Calculated properties

bare (0001) face of ruthenium, bis(ethylcyclopentadienyl)ruthenium adsorbed, in-plane cell area 1.01 nm²
functional: optB88-vdW//r²SCAN+rVV10
remark: not checked against measurements; crowded by its periodic images; the adsorbed molecule has a nearly broken bond
molecular adsorption energy (negative if bound): -2.18 eV